{"compound": "Nb2Cr", "space_group": "I4/mmm, No. 139", "system": "neutral vacant Cr site, 27 atoms per supercell", "method": "HSEsol", "electronic density of states near the Fermi level (within about 0.4 eV) [states/eV per atom]": 0.708}
{"compound": "Pt2Sn3", "space_group": "P6_3/mmc, No. 194", "method": "HSEsol", "electronic density of states near the Fermi level (within about 0.4 eV) [states/eV per atom]": 0.250}
{"compound": "VMo", "space_group": "Pmmn", "system": "Ta substituting for V (next to 8 Mo and 6 V), 12.5% Ta", "method": "r2SCAN", "electronic density of states near the Fermi level (within about 0.4 eV) [states/eV per atom]": 0.834}
{"compound": "ScTaRuFe", "space_group": "F-43m", "method": "r2SCAN", "electronic density of states near the Fermi level (within about 0.2 eV) [states/eV per atom]": 0.191}